Computed values

r2SCAN+rVV10 run on amorphous InGaZnO4 slab bearing 6.9 OH per square nanometer of surface, band of the O-H stretch of hydrogen-bonded OH bonded to Ga and In (one mode per cell) at the reacting site before the step O-MoO2Cl* + H2O → O-MoO2(OH)* + HCl (earlier: MoO2Cl2 binds at O-H and loses Cl as HCl), in-plane cell area of 1.2 nm² (remark: such values missed their lab check in r2SCAN+rVV10; one small patch, and a learned potential made the glass; rough for a hydrogen-bonded group) finished: Morse estimate of the anharmonic vibrational wave number = 3115 cm^-1
RPBE//rev-vdW-DF2 run on the reaction Ir(MeCp)(cod)* → Ir(cod)* + (MeCp)* on Ir(211) precovered with 1.1 (MeCp) per nm², 1.82 nm² cell, cod: 1,5-cyclooctadiene (remark: an adsorbate's ring lies on the surface, and has nearly left its metal) finished: ETS − EIS, with the adsorbed reactant as initial state = 0.40 eV
DD-r2SCAN run on zircon-type ZrSiO4, Vac_Si defect, N↑ − N↓ equivalent to 1 μB at q = -1 and 0 μB at q = -2, higher-lying local minimum at q = -2 (remark: one charge is never the lowest (negative U)) finished: generalized coordinate change ΔQ, charge states -1/-2 = 6.25 amu^½ Å, maximum atomic displacement between charge states -1 and -2 = 0.75 Å
PBEsol run on vanadium monocarbide (Fm-3m, #225) finished: unit cell dimension a = 4.118 Å [observed: a = 4.182 Å (293 K)]
PBEsol run on α-cristobalite SiO2(101) surface with 4.9 single silanol groups per nm², band of the Si-O stretch of O bonded to Mo and Si (one mode per cell) at the reacting site after the step O-MoOCl3* + H2O → O-MoOCl2(OH)* + HCl (earlier: MoOCl4 binds at O-H and loses Cl as HCl), in-plane cell area of 1.6 nm² (remark: the product may have lower forms) finished: mean length of the bonds involved in the stretch = 1.635 Å
r2SCAN on r2SCAN+rVV10 geometries run on clean Ni(111), surface Ni atom (bonded to 9 Ni, and to 2 C and Mo of the adsorbate; 0.1 Å above the adsorbate-free surface's top heavy atom) beside reacted Mo(CO)6 (split into C5MoO5 (on Ni) and CO (on Ni)), at a coverage of 1.20/nm² (remark: other products may be lower) finished: ground-state QTAIM charge of Ni = 0.08 e, Bader charge of Ni with the core hole (hole charge included) = 0.25 e, m_spin at the Ni site (ground state) = 0.53 Bohr magnetons, spin moment on the nickel atom in the core-hole final state = -0.03 Bohr magnetons
harmonic transition-state theory on RPBE//rev-vdW-DF2 run on reaction Co(cyclo[CCHCHCHCH])(CO)2* → Co(CO)2* + cyclo[CCHCHCHCH]* on Co/Si-terminated CoSi2(110) finished: log10 of the rate constant of the forward reaction in s⁻¹ at 200 °C = 8.1, log10 of the rate constant of the forward reaction in s⁻¹ at 300 °C = 9.2, log10 of the rate constant of the forward reaction in s⁻¹ at 400 °C = 10.0, log10 of the site-normalized backward rate constant in s⁻¹ at unit coverages, 300 °C = 7.7
r2SCAN run on β-silicon nitride, (Al_Si–H_i) defect complex, N↑ − N↓ equivalent to 0 μB at q = 0 and 1 μB at q = -1, higher-lying local minimum at q = -1 (remark: one charge is never the lowest (negative U); one charge would lose its carrier to a band; this method missed its lab check) finished: (0/-) defect level above the top of the valence band = 5.02 eV, (0/-) defect level below the bottom of the conduction band = -0.03 eV
r2SCAN run on diffusion of the pair of substitutional Al and a vacancy on Ni sites along the (110) twin boundary in MnP-type NiSi (remark: not checked against measurements) finished: segregation energy of the defect from the NiSi lattice interior (negative = trapped at the boundary) = -1.04 eV
r2SCAN run on amorphous gallium zinc oxide with an atomic Ga:Zn ratio of 2:1, O atom (bonded to 3 Ga; 2.60 Å from the defect) at an O vacancy with one H 3.0 Å away (charge -1; as H on metal; the missing O was bonded to 2 Ga and 2 Zn; the metals nearest to the vacant site are Ga at 1.1 Å, Ga at 1.7 Å, Zn at 2.5 Å, Ga at 3.2 Å and Zn at 3.4 Å) (remark: not checked against measurements; a learned potential made the glass; metals trap two of the electrons; includes a lasting rearrangement of the glass; without the cell's charged background, about 0.2 eV higher per unit of positive charge; with the core hole its sign may differ) finished: initial-state ΔBE(O 1s) vs. the O mean in the defect-free film = 0.07 eV, defect-induced initial-state shift in the O 1s binding energy of the same atom = -0.35 eV
optB88-vdW//rev-vdW-DF2 run on *Hf(NH)Cl2 → *Hf(NH)Cl + *Cl on the Hf/N-terminated HfN(100) facet (remark: the same calculation in rev-vdW-DF2 missed its lab check) finished: ETS − EIS, with the adsorbed reactant as initial state = 0.44 eV
r2SCAN+rVV10 run on polar orthorhombic (Pca21) Hf0.5Zr0.5O2 with Y on 6.25% of the cation sites and Ta on 6.25% of the cation sites, (001) film at -2% biaxial strain, one quasi-random Hf14Zr14Y2Ta2O64 cell, uniform polarization reversal with the polar and spacer layers swapping roles finished: mean distance moved by the anions relative to the cations = 0.599 Å, Z* of an anion averaged over its travel = -2.04 e
LDA on r2SCAN+rVV10 geometries run on a shorted capacitor of wurtzite Al0.67Sc0.33N (0001) between Pt(111) electrodes, 8 cation planes thick, ordered alloy with zigzag chains of the rarer cation, fcc Pt strained to fit the film, abrupt single-domain model, with Hf in place of all the outermost cations at its top interface (remark: not checked against measurements) finished: difference in electron barrier height averaged over both contacts (upward minus downward polarisation) = -0.83 eV, energy of the up-polarized state relative to the down-polarized state = -1.07 J/m^2
r2SCAN-D4/SMD//B3LYP-D4 run on aqueous H2PO4⁻ scission of the Si-O bond of Si(OH)2-O within the cyclic cluster Si(OH)2O(SiH2O)3, a SiO2 model, 3 added explicit waters, c(etchant) = 1 mol/L, along the associative path (remark: this method missed its lab check) finished: free energy of activation ΔG_act (25 °C, max. rise from reactants or any prior minimum) = 64.9 kJ/mol, log10 k (Eyring, per bond, k in s⁻¹, 25 °C, 1 M etchant) = 1.4
r2SCAN run on Cu diffusion along the Σ5 (310)[001] symmetric tilt grain boundary in fcc Rh (remark: this method missed its lab check; may depend on the cell's width) finished: Em(Cu_i) along [001], interstitial or interstitialcy = 1.53 eV, Em(Cu_i) along [1-30], interstitial or interstitialcy = 1.00 eV
PBEsol run on (41-53) twin in TaN (WC prototype) (remark: not checked against measurements; a lower structure may exist; the cut leaves faces that lie above the crystal's plain ones) finished: work of separation per unit area = 4.20 J/m^2